Computed values

gaseous Te(OH)(OiPr), name: hydroxo(isopropoxo)tellurium
functional: G0W0@ωB97X-D3(BJ)//ωB97X-D3(BJ)
remark: not checked against measurements
binding energy of occupied level 8 (counted from the highest, with levels of like energy grouped): 13.5 eV
binding energy of occupied level 9 (counted from the highest, with levels of like energy grouped): 13.8 eV
binding energy of occupied level 10 (counted from the highest, with levels of like energy grouped): 15.0 eV
binding energy of occupied level 11 (counted from the highest, with levels of like energy grouped): 15.2 eV
binding energy of occupied level 12 (counted from the highest, with levels of like energy grouped): 15.8 eV
binding energy of occupied level 13 (counted from the highest, with levels of like energy grouped): 16.8 eV